Calculated properties

Task: estimate the PBEsol on HSE06 geometries result for Sc on Hf's site next to Zr on Hf's site in monoclinic HfO2 (P21/c) (charge 0, spin 1/2, about C1 symmetry, nucleus: Zr with 7 O at 2.02 to 2.28 Å, part of the defect, 3.77 Å from the atom with the most spin) (remark: the isotropic part lacks core polarization).
Answer: axial ⁹¹Zr hyperfine coupling b (A∥ = a + 2b) -0.05 MHz